Simulation summary

Q: What does r2SCAN give for Hf5Ge3 (P6_3/mcm, #193)?
A: The principal component of the electric field gradient at the germanium site is 6.89 ×10²¹ V/m², the Ge quadrupolar asymmetry parameter ηQ is 0.65, the Ge quadrupolar coupling magnitude is 32.7 MHz and the highest-frequency Ge NQR line is 5.25 MHz.